Within rev-vdW-DF2, Ta(CH3)2(NH2)Cl2 adsorbed on N-terminated ε-TaN(10-11) (remark: this method missed its lab check; some starts fell apart, so it may be short-lived) is found to have a formation energy (against Ta(s), CH4(g), HCl(g), NH3(g) and H2(g)) of -4.41 eV.
Within DFT-r2SCAN, an O atom (bonded to 1 In, 1 Ga and 2 Zn; 3.88 Å from the defect) at interstitial H (charge +1; as a hydroxyl; nearest metals Zn at 2.4 Å, Zn at 2.5 Å, In at 2.7 Å, Ga at 2.7 Å and Zn at 2.8 Å) in amorphous InGaZnO4 cooled from the melt at 3 K/ps (remark: not checked against measurements; a learned potential made the glass; includes a lasting rearrangement of the glass; without the cell's charged background, about 0.2 eV higher per unit of positive charge; with the core hole its sign may differ) is found to have an initial-state O 1s binding-energy shift (relative to its element's mean in the defect-free film) of 0.80 eV and an initial-state O 1s binding-energy shift (relative to the same atom without the defect) of 0.00 eV.